Computed values

Q: What does r2SCAN+SOC give for the (001) surface plane of Sc₃Hf₂N₄ (scandium hafnium nitride) in C2/m, #12 (20.2 Å thick film) (remark: doubtful: it includes the strain energy of another functional's geometry)?
A: The surface energy is 2.13 J m⁻².

Q: What does PBEsol give for the (010) surface plane of Ta-Nb-W compound Ta₂NbW₃ in Cmmm, #65 (20.4 Å thick film)?
A: The surface energy is 3.07 J m⁻².